DFT results

| formula | symmetry | system | functional | remark | result |
|---|---|---|---|---|---|
| H-covered AlN(000-1) | - | reaction Ga(C2H5)3(g) + H* → Ga(C2H5)2* + C2H6(g) (exchange with a surface group; the molecule's C atom bonds to the surface group's H atom, and the rest of the molecule stays on the surface) at a surface N atom, H on three top atoms in four, 1.00 nm² cell | ωB97M-V//r2SCAN+rVV10 | not checked against measurements | activation barrier (from the adsorbed state) 1.42 eV; transition-state energy (relative to the separated reactants) -0.49 eV; reverse barrier (from the adsorbed products) 1.05 eV |
| a-InGaZnO (In:Ga:Zn = 5:1:6) | - | H atom (neighbours Zn at 1.69 Å (which has 3 O), In at 2.08 Å (4 O), In at 2.15 Å (4 O); nearest O at 2.64 and 2.70 Å) at an O vacancy holding one H (charge +1; as H on metal; the missing O was bonded to 2 In and 2 Zn; nearest metals Zn at 1.9 Å, In at 2.0 Å, In at 2.2 Å, Zn at 2.4 Å and Zn at 3.0 Å) | LAK on r2SCAN geometries | such values missed their lab check, which had only other elements; a learned potential made the glass | quadrupole coupling C_Q of ²H 0.043 MHz; field-gradient asymmetry η 0.45 |
| gas-phase dissociation Nb(OMe)2⁺ → Nb(OMe) + OCH3⁺ (rearranged) | - | - | ωB97M-V//ωB97X-D3(BJ) | not checked against measurements | dissociation energy at 0 K 5.72 eV |
| amorphous HfO$_{2}$ bearing 6.7 OH groups per square nanometer | - | N atom (bonded to H, C and N) of intact adsorbed 1,2,4-triazole, coverage 0.84 per nm² | r2SCAN ΔSCF on r2SCAN+rVV10 geometries | not checked against measurements; one small patch, and a learned potential made the glass | core-level N 1s binding-energy shift (relative to N bonded to H, C and N in gaseous triazole) -1.22 eV; initial-state part of the N 1s shift (relative to N bonded to H, C and N in gaseous triazole) 0.28 eV; final-state (screening) part of the N 1s shift (relative to N bonded to H, C and N in gaseous triazole) -1.50 eV |
| Pca2₁ HfO$_{2}$ with Sc on 6.25% and Ta on 6.25% of the cation sites | - | stress-free, one quasi-random Hf28Sc2Ta2O64 cell | r2SCAN+rVV10 | not checked against measurements | mean optical permittivity 4.80 |
| fluorinated bixbyite Y$_{2}$O$_{3}$(111) slab with a bridging F surface density of 3.1 nm⁻² | - | etch step *YF2 + HCl(g) → *YF2-Cl + H (on 1 O) (HCl splitting its H-Cl bond), 1.94 nm² cell | r2SCAN+rVV10 | - | zero-point correction to the adsorption energy before reaction 0.05 eV; zero-point correction to the reaction energy (from the separated reactants to the product) 0.14 eV |
| gaseous LaCl3(NHMe2) | - | name: trichloro(dimethylamine)lanthanum | ωB97X-D3(BJ) | - | zero-point energy 2.673 eV |
| amorphous InGaZnO$_{4}$ | - | In atom (neighbours O at 2.05, 2.11, 2.11, 2.21 and 2.38 Å; nearest metal Ga at 3.02 Å; 2.8 Å from the defect) at an O vacancy holding one H (charge 0; as H on metal; the missing O was bonded to 3 In and 1 Zn; nearest metals In at 2.1 Å, Zn at 2.3 Å, In at 2.5 Å, In at 2.8 Å and Ga at 3.0 Å) | LAK on r2SCAN geometries | a learned potential made the glass; this form is never the stable one in HSE06 | net s spin on the atom (in its PAW sphere) 0.004 electrons; net p spin on the atom (in its PAW sphere) 0.003 electrons; net d spin on the atom (in its PAW sphere) 0.000 electrons |
| InP(001)/In$_{0.5}$Ga$_{0.5}$As heterostructure with In$_{0.5}$Ga$_{0.5}$As pseudomorphic to InP | - | interface 1 | TASK | the alloy is an ordered stand-in; the same calculation in HSE06 missed its lab check | valence band offset (VBM of In0.5Ga0.5As less that of InP) 0.47 eV |
| ZrO$_{2}$:Ca (Pca2₁, 3.12% cation-site substitution, 1.56% of O sites vacant for charge balance) | - | (001) film at +2% biaxial strain, one quasi-random Zr31CaO63 cell, single domain, axis 1 the long one and 3 along the polarization as counted from fluorite | DFT-PBEsol | not checked against measurements | elastic constant C44 72 GPa; elastic constant C55 59 GPa; elastic constant C66 88 GPa |
| GaP | - | point defect Ta$_\text{Ga}$, neutral, 2 unpaired electrons | DFT (r2SCAN) | - | on-site force constant of Ta (in any direction) 17.7 eV/Å² |
| gas-phase dissociation BCl2(NEt2)⁻ → BCl(NEt2) + Cl⁻ | - | - | ωB97M-V//ωB97X-D3(BJ) | not checked against measurements; the ion is at best metastable; a dipole-bound anion wouldn't show in this basis | dissociation energy at 0 K 0.93 eV |
| amorphous Al2O3 | - | reaction Al-O + H2O → Al-OH + H-O of one molecule with one Al-O bond, at one 1.95 Å bond picked as typical, with the attacked Al bonded to 5 O, and the leaving O to 3 Al at angles of 98° and 121° to the bond | r2SCAN+rVV10 | a learned potential made the glass; other bonds change too; rough, as the saddle's unstable mode wasn't resolved; includes a lasting rearrangement of the glass | zero-point correction to the transition-state energy (relative to the free gas and the empty glass) 0.10 eV |
| amorphous In-Zn oxide (In:Zn = 1:3) | - | O atom (bonded to 4 Zn; 3.51 Å from the defect) at interstitial H (charge -1; as H on metal; nearest metals Zn at 1.7 Å, Zn at 1.7 Å, Zn at 2.6 Å, Zn at 2.6 Å and Zn at 2.7 Å) | DFT (r2SCAN) | such values missed their lab check; a learned potential made the glass; usually not the lowest form at this charge | quadrupole coupling C_Q of ¹⁷O -2.71 MHz; field-gradient asymmetry η 0.74 |
| one Ti atom on free-standing pristine monolayer 1H-MoTe2 | - | - | r2SCAN+rVV10 | this method missed its lab check | binding energy (at its deepest site, against the free atom, positive if bound) 4.39 eV; energy relative to the free atom (at the transition state for passing through) -1.06 eV; energy relative to bulk Ti (at its deepest site) 0.49 eV; energy relative to bulk Ti (at the transition state for passing through) 3.81 eV |
| Cu | Fm$\bar{3}$m | Ru_Cu-C_i pair, 108-site supercell, 4.08 Å apart, sharing 1 host neighbour, C beside 6 Cu | DFT (r2SCAN) | - | change in the relaxation volume on pairing 0.0 Å³; largest displacement of a host atom 0.15 Å; Bader charge of Ru -0.26 e; shortest Ru-Cu distance 2.52 Å; displacement of Ru off the lattice site 0.04 Å; Bader charge of C -0.93 e |
| conversion of hexafluoroacetylacetonate and NH$_{3}$ to hexafluoroacetylacetone (enol) and NH$_{2}$ on rhodium (111) (all species adsorbed) | - | Hhfac: hexafluoroacetylacetone (enol), hfac: hexafluoroacetylacetonate | rev-vdW-DF2 | - | N-H distance in the transition state (breaking bond) 2.20 Å; O-H distance in the transition state (forming bond) 1.00 Å; magnitude of the transition state's imaginary frequency (rigid slab) 121 cm-1; net Bader charge on the adsorbate in the transition state -0.96 e; zero-point correction to the forward barrier -0.07 eV |
| Ti(CH$_{3}$)* → Ti(CH$_{2}$)* + H* step on the Al-terminated γ-TiAl(110) slab | - | - | rev-vdW-DF2 | this method puts whole depositions too far uphill | reaction energy (each species adsorbed separately) -0.28 eV |
| bare C54-TiSi$_{2}$(001) surface relative to amorphous HfO$_{2}$ (OH density 6.7 nm⁻²) | - | initial uptake of tetrakis(dimethylamido)hafnium after the inhibitor bis(dimethylamino)dimethylsilane (100 Pa; a layer with a one-molecule gap in each cell wherever it stays), precursor at 10 Pa | transition-state theory on rev-vdW-DF2//r2SCAN+rVV10 (no better than guessing on published processes) | this method missed its lab check on sticking probabilities; first steps on ideal surfaces, not a film's selectivity; one patch of a glass that a learned potential made; the slab has a lower form; this approach missed its lab check on selectivity; uptake on HfO2 may be too high; uptake on TiSi2(001) may be too high | log10 of the uptake rate on TiSi2(001) over that on HfO2 (150 °C) 0.0; log10 of the uptake rate on TiSi2(001) over that on HfO2 (250 °C) 0.0; log10 of the uptake rate on TiSi2(001) over that on HfO2 (350 °C) 0.3 |
| CH$_{3}$Cl* → CH$_{3}$* + Cl* on the Sc/Si-terminated ScSi(010) surface (lattice constants c < a < b) | - | - | RPBE//rev-vdW-DF2 | not checked against measurements; the program warned about an electronic state | reaction energy (each species adsorbed separately) -2.58 eV |
| interstitial H in a non-crystalline In-Ga-Zn mixed oxide (In:Ga:Zn = 1:1:2 by moles of metal) | - | mean over sites | HISS | a learned potential made the glass; not checked against measurements; some of its traps are shallow in r2SCAN, and may ionise in a larger cell | transition level below conduction band (+1/-1) -0.38 eV; transition level below conduction band (+1/-1, after any downhill hop at each charge) -0.40 eV |
| cubic BN | - | point defect Li$_\text{i}$, charge +1, no free-carrier scattering | HSE06 (partly with r2SCAN force constants) + T-matrix and Boltzmann transport | the same calculation in r2SCAN missed its lab check on dopants that give free carriers; the defect's scattering is probably a little low | threshold defect concentration (lowering the lattice thermal conductivity at 300 K by 10%) 2.8e+19 cm⁻³; threshold defect concentration (lowering the lattice thermal conductivity at 300 K by 50%) 5.2e+20 cm⁻³ |
| gaseous AlH2(NHtBu) | - | name: (tert-butylamido)dihydridoaluminium | ωB97X-D3(BJ) | - | Al-H distance (center to ligand) 1.586 Å; Al-N distance 1.770 Å; H-Al-H angle 123 degrees; smallest H-Al-N angle 115 degrees; largest H-Al-N angle 123 degrees |
| aqueous Ga-P scission with HCl as the etching species (Ga(OH)$_{2}$(H$_{2}$O)-PH$_{2}$ cluster for GaP) | - | 3 further explicit waters, etchant at 1 mol/L, its parts already together, a path on which the metal first binds the new group | PBE0-D3(BJ)/SMD//B3LYP-D4 | this method missed its lab check; in ωB97M-V/SMD it lies below a neighboring minimum, so is no barrier from that side; includes the metal's uptake of water; the metal may hold too few waters | Gibbs energy of the third transition state relative to the separated reactants (Ga-P breaks, 25 °C) -29.1 kJ/mol |
| gaseous SiEt3Cl | - | name: chlorotriethylsilane | r2SCAN-D4//ωB97X-D3(BJ) | not checked against measurements | vertical ionization energy 9.29 eV; adiabatic ionization energy 8.74 eV |
| two-atom system of uncharged Mn and Ta in free space | - | lowest electronic state found | scalar-relativistic r2SCAN | - | energy of the next electron configuration found above the lowest (0.3 Å apart) 0.50 eV; energy of the next electron configuration found above the lowest (0.4 Å apart) 0.19 eV; energy of the next electron configuration found above the lowest (0.45 Å apart) 0.13 eV; energy of the next electron configuration found above the lowest (0.5 Å apart) 0.02 eV; energy of the next electron configuration found above the lowest (0.6 Å apart) 0.17 eV; energy of the next electron configuration found above the lowest (0.7 Å apart) 0.06 eV |
| hcp Ru(11-20) under a thin melt-quenched Ta layer | - | layer of 26 atoms per nm², mean of 2 samples, 80 Å² surface cell | DFT (r2SCAN) | a learned potential made the layer | mean Ru-Ta bond length between added atoms and the substrate 2.85 Å |
| amorphous gallium-zinc oxide (1:1 Ga:Zn) | - | Zn atom (bonded to 4 O; 2.28 Å from the defect) at interstitial H (charge +1; as a hydroxyl; nearest metals Ga at 2.3 Å, Zn at 2.3 Å, Ga at 2.4 Å, Ga at 2.6 Å and Zn at 2.8 Å) | DFT (r2SCAN) | not checked against measurements; a learned potential made the glass; without the cell's charged background, about 0.2 eV higher per unit of positive charge; with the core hole its sign may differ | initial-state Zn 1s binding-energy shift (relative to its element's mean in the defect-free film) -0.02 eV; initial-state Zn 1s binding-energy shift (relative to the same atom without the defect) 0.32 eV |
| amorphous SiCN:H dielectric whose H atomic fraction is 21% (represented by Si$_{46}$N$_{32}$C$_{26}$H$_{28}$) | - | reaction Si-C + NH3 → Si-NH2 + H-C of one molecule with one Si-C bond, lowest found in a search over such bonds | r2SCAN on r2SCAN+rVV10 geometries | the same calculation in r2SCAN+rVV10 missed its lab check on reaction energies; the glass is a bond-switching model; this glass's gap and easiest reactions may be those of defects | reaction energy (from the free gas and the empty glass, negative if favourable) -0.80 eV |
| originally bare rutile-type TiO$_{2}$(110) slab with 2.6 O nm⁻² removed and 2 Cl added in place of each | - | reaction O(surface) + 2 HCl(g) → 2 Cl(surface) + H2O(g), 1.15 nm² cell | rev-vdW-DF2//r2SCAN+rVV10 | not checked against measurements; a rebuilt layer, which a real surface needn't reach; sensitive to the slab's thickness | mean reaction energy (from zero up to this coverage) -0.95 eV; mean reaction energy (from 1.7 per nm² up to this coverage) -0.64 eV |
| YAG (Y3Al5O12) | Ia-3d | Na on Al's site, on the 16a site with 6 O neighbours at a mean 1.92 Å, in the growth that favours it most, with chemical potentials relative to the elements of -2.21 eV for Na and -6.85 eV for Al | r2SCAN with HSE06 band edges | a lower state may be missing; not checked against measurements | formation energy with Fermi level at valence band top (charge -2) 7.62 eV; formation energy with Fermi level in mid gap 1.37 eV |
| GaN | - | As$_\text{N}$-Vac$_\text{Ga}$, in its lowest form at each charge | DFT (r2SCAN) | not checked against measurements | relaxation volume (charge -3, Fermi level at the valence band top) 13.6 Å³; relaxation volume (charge -3, Fermi level at the conduction band bottom) -3.6 Å³; slope of the formation energy with tensile biaxial strain in the (001) plane (charge -3, Fermi level at the valence band top) -157 meV/%; slope of the formation energy with tensile strain under uniaxial stress along [100] (charge -3, Fermi level at the valence band top, minimum over orientations) -73 meV/%; slope of the formation energy with tensile strain under uniaxial stress along [100] (charge -3, Fermi level at the valence band top, maximum over orientations) -43 meV/% |